DFT results

With r2SCAN+rVV10, we obtain for SiH2I2 on the bare p(2×2)-reconstructed Ge(100) surface with buckled dimers (coverage 0.78 per nm², reacted: split into SiH2I (on Ge) and I (on Ge), 1 I-Si bond opened) a net Bader charge on the adsorbate's original atoms of -0.28 e and a vacuum level shift on adsorption of -0.10 eV.
With r2SCAN+rVV10, we obtain for MoOCl4 adsorbed on the clean Mo(110) surface (coverage 0.89 per nm², reacted: split into MoOCl (on Mo) and 3 × Cl (on Mo), 3 Mo-Cl bonds opened) a net Bader charge on the adsorbate's original atoms of -3.15 e and a work function change on adsorption of -0.37 eV.